Within ωB97M-V/SMD//B3LYP-D4, the first saddle point along the reaction coordinate for Sc–O cleavage by HF2⁻ in water (Sc2O3 modeled as a ScF2(H2O)-OSc(OH)2(H2O) cluster) (3 further explicit waters, etchant at 1 mol/L, a path on which the metal first binds the new group; at this point: Sc-F forms) is found to have a Sc-O Wiberg bond order (bond to the leaving group) of 0.46, an IAO net charge q(Sc) of the central atom of 1.48 e, an IAO-derived partial atomic charge on the O being displaced of -0.85 e and a Sc-F Wiberg bond order (forming bond) of 0.10.